DFT results

Q: What does PBEsol give for a neutral Ca-on-Pt antisite (site 1 of 2) in CaPt2 (P63/mmc) (36-atom cell)?
A: The density of states within about 0.4 eV of the Fermi level is 0.537 states/eV per atom.

Q: What does LDA give for the Pb_Ta defect in NbTa2B6 (P-31m) (sublattice concentration 1/6)?
A: The density of states within about 0.4 eV of the Fermi level is 0.344 states/eV per atom.

Task: estimate the r2SCAN+SOC result for Hf substituting for Ti in TiPtNiZn (I-4m2) (1 in 8).
Answer: density of states within about 0.4 eV of the Fermi level 0.553 states/eV per atom

Task: estimate the PBEsol+D3(BJ) result for CuAl2O4 (copper aluminate) (I41/amd).
Answer: density of states within about 0.4 eV of the Fermi level 0.487 states/eV per atom, spin polarisation near the Fermi level -68.99 % and largest spin moment on one atom 0.635 μB

Q: What does LDA give for Fe substituting for Cu (site 2 of 4) in Pt2Cu3 (P4/mmm) (16.7% Fe)?
A: The density of states within about 0.4 eV of the Fermi level is 0.673 states/eV per atom, the spin polarisation near the Fermi level is -5.59 %, the net spin moment of the cell is 3.494 μB and the largest spin moment on one atom is 2.889 μB.

Task: estimate the r2SCAN+D3(BJ) result for a neutral La vacancy in LaSc2Zn (P4/mmm) (32-atom cell).
Answer: density of states within about 0.4 eV of the Fermi level 1.160 states/eV per atom

Q: What does LDA give for the B_i[0] defect in Al10CuMo (P-1) (36-atom host supercell)?
A: The density of states within about 0.4 eV of the Fermi level is 0.445 states/eV per atom.

Task: estimate the AM05 result for Ir2V5Zr (P-4m2).
Answer: density of states within about 0.4 eV of the Fermi level 0.867 states/eV per atom

Q: What does r2SCAN+SOC give for the H_i[0] defect in Y8CTe3S3 (R-3m) (30-atom host supercell)?
A: The density of states within about 0.4 eV of the Fermi level is 0.376 states/eV per atom.

Q: What does HSE06 give for the V_Sn[0] defect in SnNbTi2 (P4/mmm) (32-atom host supercell)?
A: The density of states within about 0.4 eV of the Fermi level is 0.754 states/eV per atom.

Task: estimate the PBEsol result for the In_i[0] defect in InHfMg2 (P4/mmm) (32-atom host supercell).
Answer: density of states within about 0.4 eV of the Fermi level 0.392 states/eV per atom

Q: What does r²SCAN give for TaNb14Ir (Cmmm)?
A: The density of states within about 0.4 eV of the Fermi level is 1.134 states/eV per atom.

Task: estimate the AM05 result for Ta4Nb4HfTiC10 (P2/m).
Answer: density of states within about 0.4 eV of the Fermi level 0.307 states/eV per atom

Q: What does r2SCAN+SOC give for Ba2Au5As3 (P-4m2)?
A: The density of states within about 0.4 eV of the Fermi level is 0.304 states/eV per atom.

Task: estimate the HSE06 result for Rh2SrSiGe (I4mm).
Answer: density of states within about 0.4 eV of the Fermi level 0.244 states/eV per atom

Q: What does PBEsol give for the Fe_In defect (6-fold site) in In3Pt2 (P-3m1) (sublattice concentration 1/18)?
A: The density of states within about 0.4 eV of the Fermi level is 0.333 states/eV per atom, the spin polarisation near the Fermi level is -26.02 %, the net spin moment of the cell is 3.643 μB and the largest spin moment on one atom is 3.215 μB.